Computed values

Calculations on the reaction MoO2(CH3)I* + H* → MoO2I* + CH4* on the Mo(111) surface with rev-vdW-DF2 yield a stretched Mo-C bond length in the TS geometry (bond breaking) of 2.35 angstrom, a carbon-hydrogen distance in the activated complex (bond being formed) of 1.59 angstrom, an imaginary frequency of the transition state (magnitude, rigid slab) of 1015 cm^-1, a net Bader charge of the adsorbate at the transition state of -1.89 e and a ΔE_ZPE‡ for the forward reaction of 0.03 eV.

Calculations on an O atom (bonded to 2 Ga and 1 Zn; 3.86 Å from the defect) at an O vacancy (charge +2; the missing O was bonded to 4 Zn; nearest metals Zn at 2.4 Å, Zn at 2.8 Å, Zn at 3.0 Å, Zn at 3.1 Å and Ga at 3.6 Å) in amorphous In-Ga-Zn oxide (In:Ga:Zn = 1:3:6) with DFT (r2SCAN) (remark: such values missed their lab check; a learned potential made the glass; includes a lasting rearrangement of the glass) yield a ¹⁷O C_Q of -5.23 MHz and an electric-field-gradient (EFG) asymmetry η of 0.70.

With r2SCAN+rVV10//rev-vdW-DF2, we obtain for *N2H4 → *NH2NH + *H on CH2CHCH2*-precovered Ir(111), 2.9 CH2CHCH2* nm⁻² (simulation cell of 1.03 nm² in the surface plane) (remark: not checked against measurements; the layer rearranges into a higher form than its reference, and a lower one may exist) an energy of reaction with all species adsorbed separately of -0.52 eV.

Calculations on S_Si-In_Si in diamond cubic Si (Fd-3m) (charge 0, spin 1/2, about C3v symmetry, nucleus: Si with 3 Si at 2.34 to 2.35 Å and 1 S at 2.39 Å, with the most spin, mean of 3 alike) with DD-PBE0 on HSE06 geometries (remark: probably depends on the cell's size; the isotropic part lacks core polarization) yield an isotropic ²⁹Si hyperfine parameter A_iso of -32.1 MHz and a silicon-29 dipolar hyperfine coupling constant (A∥ − A_iso)/2 of -11.6 MHz.

Calculations on Ni_Zr in monoclinic ZrO2 (charge +1, spin 1/2, about C1 symmetry, nucleus: Zr with 7 O at 2.04 to 2.26 Å, 4.23 Å from the atom with the most spin) with r2SCAN on HSE06 geometries (remark: not checked against measurements; a lower, rearranged state exists) yield an e²qQ/h (⁹¹Zr) of -29.4 MHz.

Calculations on the reaction cyclo[CH2CH2CH2CH2CH2CH2]* → cyclo[CH2CH2CH2CH2CH2CH]* + H* on Rh(100) with rev-vdW-DF2 (remark: not checked against measurements) yield an energy of reaction with all species adsorbed separately of -0.06 eV.

Calculations on Zr_Al-La_Al in α-Al2O3 (ground-state configuration in each charge state) with DFT (r2SCAN) (remark: the supercell may bias an open shell's anisotropy; not checked against measurements) yield a slope of defect formation energy vs. (001) biaxial tensile strain, charge state -1, Fermi level at VBM of -1052 meV/%, a strain derivative of the defect formation energy for uniaxial stress along [100] (tensile strain positive), charge state -1, EF at the VBM, minimum over defect orientations of -416 meV/% and a maximum strain derivative of the defect formation energy over orientations, uniaxial tension along [100], charge state -1, Fermi level at the VBM of -349 meV/%.

Calculations on interstitial H near the interface of Al2O3 on In-terminated InAs(001) (0.9 Å into the amorphous Al2O3 from interface 2, the lower cation-terminated (001) face of InAs against Al2O3, bonded to 1 O at charge +1, bonded to 1 Al at charge -1, Fermi level at the VBM of InAs, against H2 molecules) with HISS (remark: one site in one model; not converged with the cell's size; its depth differs with its charge; not checked against measurements) yield an E_form(q = -1) of 1.91 eV.